## wurtz-stannite Ag$_2$CdGeS$_4$, (110) face
r2SCAN+rVV10 results
surface energy: 0.4 J/m2

## Cu8Mg4Ge4Te15Se [Cm], (30-1) surface
r²SCAN results
remark: may be polar
surface energy: 0.4 J/m2

## Ce1 Ru1 Sn1 [C2/m], (31$\bar{1}$) face
r²SCAN results
surface energy: 0.9 J/m2

## B1 Pt3 [P6$_3$22], (11$\bar{2}$0) face
r²SCAN results
surface energy: 1.4 J/m2

## Hf5 Sn2 [Cmcm], (010) face
r²SCAN results
surface energy: 1.1 J/m2

## Ag1 Al1 Se4 Zn2 [I$\bar{4}$], (110) face
r²SCAN results
surface energy: 0.6 J/m2

## N2 Nb3 [R$\bar{3}$c], (11$\bar{2}$3) face
r²SCAN results
surface energy: 2.2 J/m2

## Mn2Fe5Al [R-3m], (01-15) surface
r²SCAN results
surface energy: 2.1 J/m2